Q: What does HSE06 give for NiGdCsS3 (space group P21/m)?
A: The calculated E_g^dir is 1.19 eV.

Task: estimate the r2SCAN result for CuBaO2Cl (space group Cmcm).
Answer: calculated E_g^dir 1.61 eV

Q: What does HSE06 give for UAgLi2Br8 (space group P-1)?
A: The calculated E_g^dir is 1.86 eV.

Task: estimate the HSE06 result for iron(III) arsenate (FeAsO4) (space group I-4).
Answer: calculated E_g^dir 4.62 eV

Q: What does HSE06 give for PaLiKS3 (space group Cmcm)?
A: The calculated E_g^dir is 2.41 eV.

Q: What does HSE06 give for Ba4SbAsBr2 (space group P2/m)?
A: The calculated E_g^dir is 1.44 eV, the calculated band gap with SOC is 1.35 eV and the calculated min. direct gap (incl. SOC) is 1.35 eV.

Q: What does HSE06 give for Ho3Na3TeS8 (space group R-3m) (remark: 4f levels left out)?
A: The calculated E_g^dir is 2.66 eV, the calculated band gap with SOC is 2.38 eV and the calculated min. direct gap (incl. SOC) is 2.60 eV.

Task: estimate the HSE06 result for C17H14O6 (space group P-1).
Answer: calculated E_g^dir 3.05 eV and calculated band gap with SOC 3.05 eV

Q: What does HSE06 give for CuPt-ordered InAs0.5P0.5?
A: The calculated E_g^dir is 0.83 eV and the calculated band gap with SOC is 0.75 eV.

Task: estimate the r2SCAN result for TiNaCsF6 (space group Pbcm).
Answer: calculated E_g^dir 5.40 eV

Task: estimate the HSE06 result for Ag3Br2Cl3 (space group Cm).
Answer: calculated E_g^dir 0.44 eV, calculated band gap with SOC 0.34 eV and calculated min. direct gap (incl. SOC) 0.42 eV

Task: estimate the HSE06 result for RaNaPS4 (space group P21/m).
Answer: calculated E_g^dir 3.51 eV, calculated band gap with SOC 3.46 eV and calculated min. direct gap (incl. SOC) 3.50 eV

Q: What does HSE06 give for Ni2MgO4 (space group Pbcm)?
A: The calculated E_g^dir is 1.63 eV.

Task: estimate the HSE06 result for strontium gallium sulfide (SrGa2S4) (space group Cccm).
Answer: calculated E_g^dir 3.94 eV and calculated band gap with SOC 3.86 eV
As measured, SrGa2S4 (orthorhombic, Fddd) has a band gap of 4.4 eV.

Q: What does HSE06 give for TiScLi2O4 (space group Imm2)?
A: The calculated E_g^dir is 1.88 eV.

Q: What does HSE06 give for GaCe2LiS5 (space group Cmc21)?
A: The calculated E_g^dir is 2.29 eV.

Q: What does HSE06 give for Sr2H4F13P (space group P4122)?
A: The calculated E_g^dir is 9.97 eV and the calculated band gap with SOC is 9.97 eV.

Task: estimate the HSE06 result for Tl2CuCl3F (space group Cmmm).
Answer: calculated E_g^dir 2.70 eV and calculated band gap with SOC 2.50 eV

Task: estimate the r2SCAN+U result for PuYbO4 (space group R-3m).
Answer: calculated E_g^dir 0.69 eV and calculated band gap with SOC 0.58 eV

Q: What does HSE06 give for Np2MnNiS5 (space group Cmc21)?
A: The calculated E_g^dir is 1.23 eV.

Q: What does HSE06 give for TaCsOCl4 (space group C2)?
A: The calculated E_g^dir is 4.39 eV, the calculated band gap with SOC is 4.20 eV and the calculated min. direct gap (incl. SOC) is 4.31 eV.

Task: estimate the HSE06 result for NaRuF6 (space group R-3).
Answer: calculated E_g^dir 3.82 eV

Q: What does HSE06 give for Tl2TeS8 (space group P-1)?
A: The calculated E_g^dir is 1.98 eV, the calculated band gap with SOC is 1.89 eV and the calculated min. direct gap (incl. SOC) is 1.96 eV.

Task: estimate the r2SCAN result for VScSr2O6 (space group Fm-3m).
Answer: calculated E_g^dir 1.69 eV